DFT results

formula	symmetry	method	absorption of a small sphere in water (400 to 700 nm) [μm²/μm³]	absorption of a small sphere in water (700 to 1350 nm) [μm²/μm³]
monoclinic La₃Pd₂Ge₄	C2/m	r2SCAN meta-GGA	16	6.5
tetragonal AcMg₂In₂	I4/mmm	r2SCAN meta-GGA	15	5.1
cubic Ba₃Pd₄In₄	I4̄3m	r2SCAN meta-GGA	27	7.3
trigonal Rb₆HgO₂	P3̄1m	r²SCAN+rVV10	19	21
orthorhombic La₆Zn₅Ga	Cmmm	r2SCAN meta-GGA	19	4.5
trigonal HfZr₃As₂P₂	P3m1	r2SCAN meta-GGA	15	5.7
NiRhPt	Cmcm	r2SCAN meta-GGA	11	2.4
Mg6Pd5As	Immm	r2SCAN meta-GGA	21	4.2
CuZn3	P63/mmc	r2SCAN meta-GGA	12	3.1
tetragonal CaZn₃Al	I4mm	r2SCAN meta-GGA	21	4.0
CaMg2Pd2Sn2	R-3m	r2SCAN meta-GGA	28	5.8
LiSrMgSn2	I-4m2	r2SCAN meta-GGA	16	8.4
rhombohedral Ni₃PtGa₃Al	R3	r2SCAN meta-GGA	13	5.0
orthorhombic LiN	Immm	r2SCAN meta-GGA	53	6.1
orthorhombic CaLaMg₄Pt₂	Amm2	r2SCAN meta-GGA	24	5.6
hexagonal LaAuSi	P6̄m2	r2SCAN meta-GGA	18	6.8
monoclinic Pd₂Pt₃Sb₂	C2/m	r2SCAN meta-GGA	18	4.6
BaPd2GaSn	P4/nmm	r2SCAN meta-GGA	34	5.4
monoclinic Cu₃Ag	C2/m	r2SCAN meta-GGA	31	0.75
tetragonal MgPd₆Sn	P4/mmm	r2SCAN meta-GGA	16	4.2
monoclinic Ca₃Au₄Ge₂	C2/m	r2SCAN meta-GGA	23	5.9
tetragonal Ta₂Ge	I4/mcm	r2SCAN meta-GGA	11	5.7
hexagonal Mg₁₄GaBi	P6̄m2	r2SCAN meta-GGA	6.2	1.7
hexagonal NiPt	P6̄m2	r2SCAN meta-GGA	14	3.1